First-principles data

| crystal | theory | remark | activation barrier relative to the adsorbed reactant [eV] |
|---|---|---|---|
| breakdown of CHNC already adsorbed on rhodium (111) into CH* and CN* | RPBE//rev-vdW-DF2 | - | 0.58 |
| breakdown of CH$_2$NH$_2$ already adsorbed on molybdenum (321) into CH$_2$* and NH$_2$* | RPBE//rev-vdW-DF2 | - | 0.70 |
| elementary step CH$_2$NH$_2$* + * → CH$_2$NH* + H* on Ru(10-11) | optB88-vdW//rev-vdW-DF2 | the same calculation in rev-vdW-DF2 missed its lab check | 0.86 |